{"compound": "substrate-free film of 6 cation layers cut parallel to (0001) from a wurtzite-type GaN crystal (P63mc)", "system": "OH⁻/H⁺ adsorbed on the positive/negative polar surface, 4 of each per 2×2 supercell of area 35 Å²", "method": "PBEsol on r2SCAN+rVV10 geometries", "remark": "not checked against measurements; the relaxation didn't fully converge; unsure, as the film's gap is nearly or fully closed in r2SCAN+rVV10; includes the effect of the field from its faces' net charge", "slab energy in excess of the bulk crystal and free H2O at 0 K, divided by the total area of both surfaces [J m⁻²]": 0.192, "total energy referenced to the bulk P63mc wurtzite crystal and isolated H2O molecules (T = 0 K) [meV per cation]": 35.0, "adsorption energy ΔE_ads of H2O on the bare slab, normalized per pair of surface charges added (negative if stabilizing) [eV]": -3.172}